Computed values

Q: What does B2GP-PLYP-D3(BJ)//ωB97X-D3(BJ) give for the gas-phase dissociative ionization e⁻ + TaClBr → TaCl + Br⁺ + 2 e⁻ (remark: not checked against measurements; includes a large, rough spin-orbit shift; a ground state's spin is unsure; spin-contaminated)?
A: The minimum energy thermochemically required for the reaction at 0 K is 16.19 eV.

Task: estimate the PBE0-D3(BJ)//ωB97X-D3(BJ) result for the gas-phase dissociative electron attachment e⁻ + BF3(OMe2) → BF2(OMe2)⁻ (as loosely held pieces) + F (remark: not checked against measurements).
Answer: minimum energy thermochemically required for the reaction at 0 K 6.45 eV

Q: What does B2GP-PLYP-D3(BJ)//ωB97X-D3(BJ) give for the gas-phase dissociative ionization e⁻ + Hf(EtCp) → Hf + EtCp⁺ + 2 e⁻ (remark: not checked against measurements; spin-contaminated; an atom's spin-orbit lowering may be too small; a ground state's spin is unsure)?
A: The minimum energy thermochemically required for the reaction at 0 K is 12.09 eV.

Q: What does B2GP-PLYP-D3(BJ)//ωB97X-D3(BJ) give for the polar dissociation of an isolated Mo(CO)₂(NO) molecule to Mo(CO)(NO)⁻ and CO⁺ by electron impact (remark: not checked against measurements; spin-contaminated)?
A: The minimum energy thermochemically required for the reaction at 0 K is 13.97 eV.

Task: estimate the r²SCAN-D4//ωB97X-D3(BJ) result for the gas-phase dissociative electron attachment e⁻ + BH(NMe2)2 → BH(NMe2) + NMe2⁻ (remark: not checked against measurements).
Answer: minimum energy thermochemically required for the reaction at 0 K 4.02 eV

Q: What does CCSD(T)//ωB97X-D3(BJ) give for the reaction Se(CF₃)(g) + e⁻ → Se⁻(g) + CF₃⁺(g) + e⁻ (remark: not checked against measurements)?
A: The minimum energy thermochemically required for the reaction at 0 K is 9.66 eV.

Task: estimate the CCSD(T)//ωB97X-D3(BJ) result for the gas-phase dissociative ionization e⁻ + SbH2(SiMe3) → SbH(SiMe3)⁺ (rearranged) + H + 2 e⁻ (remark: not checked against measurements).
Answer: minimum energy thermochemically required for the reaction at 0 K 10.40 eV

Task: estimate the r²SCAN-D4//ωB97X-D3(BJ) result for the gas-phase dissociative electron attachment e⁻ + PdH → Pd⁻ + H (remark: not checked against measurements).
Answer: minimum energy thermochemically required for the reaction at 0 K 1.86 eV

Q: What does PBE0-D3(BJ)//ωB97X-D3(BJ) give for the gas-phase dissociative ionization e⁻ + W(CO)2(N2) → W(CO)2⁺ + N2 + 2 e⁻ (remark: not checked against measurements; a ground state's spin is unsure)?
A: The minimum energy thermochemically required for the reaction at 0 K is 8.88 eV.

Task: estimate the ωB97M-V//ωB97X-D3(BJ) result for the SiCl⁻ + O dissociation channel of electron attachment to an isolated SiOCl molecule (remark: not checked against measurements).
Answer: minimum energy thermochemically required for the reaction at 0 K 4.43 eV

Q: What does CCSD(T)//ωB97X-D3(BJ) give for the gas-phase dissociative electron attachment e⁻ + SiCl2(OMe) → SiCl(OMe)⁻ + Cl (remark: not checked against measurements)?
A: The minimum energy thermochemically required for the reaction at 0 K is 2.23 eV.

Q: What does CCSD(T)//ωB97X-D3(BJ) give for the gas-phase dissociative ionization e⁻ + WO(OH)2 → WO(OH) + OH⁺ + 2 e⁻ (remark: not checked against measurements)?
A: The minimum energy thermochemically required for the reaction at 0 K is 18.24 eV.

Task: estimate the ωB97M-V//ωB97X-D3(BJ) result for the gas-phase dissociative electron attachment e⁻ + Ni(OH)(Me-amd) → Ni(OH)⁻ + Me-amd (Me-amd: N,N'-dimethylacetamidinato) (remark: not checked against measurements; a ground state's spin is unsure).
Answer: minimum energy thermochemically required for the reaction at 0 K 2.65 eV

Q: What does r²SCAN-D4//ωB97X-D3(BJ) give for the gas-phase ion-pair formation e⁻ + SiMe(OEt)2 → SiMe(OEt)⁺ + OEt⁻ + e⁻ (remark: not checked against measurements)?
A: The minimum energy thermochemically required for the reaction at 0 K is 9.42 eV.

Q: What does B2GP-PLYP-D3(BJ)//ωB97X-D3(BJ) give for the gas-phase dissociative ionization e⁻ + Zn(allyl)Me → Zn(allyl)⁺ + CH3 + 2 e⁻ (remark: not checked against measurements)?
A: The minimum energy thermochemically required for the reaction at 0 K is 9.85 eV.

Q: What does ωB97M-V//ωB97X-D3(BJ) give for the reaction SiClI₃(g) + e⁻ → SiClI₂⁺(g) + I(g) + 2e⁻ (remark: not checked against measurements)?
A: The minimum energy thermochemically required for the reaction at 0 K is 10.23 eV.

Q: What does CCSD(T)//ωB97X-D3(BJ) give for the SnOF⁻ + F dissociation channel of electron attachment to an isolated SnOF₂ molecule (remark: not checked against measurements)?
A: The minimum energy thermochemically required for the reaction at 0 K is 0.67 eV.

Task: estimate the B2GP-PLYP-D3(BJ)//ωB97X-D3(BJ) result for the gas-phase ion-pair formation e⁻ + GeMe2(NH2)2 → GeMe2(NH2)⁺ + NH2⁻ + e⁻ (remark: not checked against measurements).
Answer: minimum energy thermochemically required for the reaction at 0 K 8.97 eV

Q: What does B2GP-PLYP-D3(BJ)//ωB97X-D3(BJ) give for the gas-phase dissociative electron attachment e⁻ + Al(EtCp)Me → Al(EtCp) + CH3⁻ (remark: not checked against measurements)?
A: The minimum energy thermochemically required for the reaction at 0 K is 1.06 eV.

Task: estimate the PBE0-D3(BJ)//ωB97X-D3(BJ) result for the Cl⁻/GeCl₂(thf) DEA channel (gas phase, GeCl(thf) as the neutral fragment) (thf: tetrahydrofuran) (remark: not checked against measurements).
Answer: minimum energy thermochemically required for the reaction at 0 K 0.60 eV

Task: estimate the PBE0-D3(BJ)//ωB97X-D3(BJ) result for the gas-phase ion-pair formation e⁻ + Bi(SH) → Bi⁺ + SH⁻ + e⁻ (remark: not checked against measurements; an atom's spin-orbit lowering may be too small).
Answer: minimum energy thermochemically required for the reaction at 0 K 7.52 eV

Task: estimate the r²SCAN-D4//ωB97X-D3(BJ) result for the gas-phase dissociative electron attachment e⁻ + GeHFCl → GeFCl + H⁻ (remark: not checked against measurements).
Answer: minimum energy thermochemically required for the reaction at 0 K 0.61 eV

Q: What does PBE0-D3(BJ)//ωB97X-D3(BJ) give for the gas-phase ion-pair formation e⁻ + ZrEtCl2 → ZrCl2⁻ + C2H5⁺ + e⁻ (remark: not checked against measurements)?
A: The minimum energy thermochemically required for the reaction at 0 K is 9.84 eV.

Task: estimate the ωB97M-V//ωB97X-D3(BJ) result for the gas-phase dissociative ionization e⁻ + P(tBu)Cl2 → P(tBu)Cl + Cl⁺ + 2 e⁻ (remark: not checked against measurements).
Answer: minimum energy thermochemically required for the reaction at 0 K 16.54 eV

Task: estimate the B2GP-PLYP-D3(BJ)//ωB97X-D3(BJ) result for the loss of S⁻ from WSF₂ on gas-phase electron attachment to leave neutral WF₂ (remark: not checked against measurements; a ground state's spin is unsure).
Answer: minimum energy thermochemically required for the reaction at 0 K 3.48 eV

Q: What does r²SCAN-D4//ωB97X-D3(BJ) give for gas-phase formation of the bare Ru⁺ ion via e⁻ + Ru(O₂CH) → Ru⁺ + O₂CH + 2e⁻ (remark: not checked against measurements; an atom's spin-orbit lowering may be too small)?
A: The minimum energy thermochemically required for the reaction at 0 K is 11.00 eV.

Task: estimate the PBE0-D3(BJ)//ωB97X-D3(BJ) result for the gas-phase dissociative electron attachment e⁻ + WEtF5 → WEtF4 + F⁻ (remark: not checked against measurements).
Answer: minimum energy thermochemically required for the reaction at 0 K 0.97 eV

Task: estimate the r²SCAN-D4//ωB97X-D3(BJ) result for the gas-phase ion-pair formation e⁻ + SiF2ClI → SiF2I⁺ + Cl⁻ + e⁻ (remark: not checked against measurements).
Answer: minimum energy thermochemically required for the reaction at 0 K 9.35 eV

Task: estimate the B2GP-PLYP-D3(BJ)//ωB97X-D3(BJ) result for the gas-phase dissociative electron attachment e⁻ + ZrCl3(Me-amd) → ZrCl3 + Me-amd⁻ (Me-amd: N,N'-dimethylacetamidinato) (remark: not checked against measurements).
Answer: minimum energy thermochemically required for the reaction at 0 K 3.24 eV

Task: estimate the B2GP-PLYP-D3(BJ)//ωB97X-D3(BJ) result for the gas-phase dissociative electron attachment e⁻ + AlCl2(NCO) → AlCl(NCO)⁻ + Cl (remark: not checked against measurements).
Answer: minimum energy thermochemically required for the reaction at 0 K 2.69 eV

Q: What does B2GP-PLYP-D3(BJ)//ωB97X-D3(BJ) give for the SiH₃⁺ + Ir(CO)₂ + 2e⁻ fragmentation channel of gas-phase Ir(SiH₃)(CO)₂ under electron impact (remark: not checked against measurements; includes a large, rough spin-orbit shift)?
A: The minimum energy thermochemically required for the reaction at 0 K is 11.04 eV.

Task: estimate the CCSD(T)//ωB97X-D3(BJ) result for the electron-induced heterolytic cleavage PdBr₂ → PdBr⁺ + Br⁻ in the gas phase (remark: not checked against measurements).
Answer: minimum energy thermochemically required for the reaction at 0 K 7.95 eV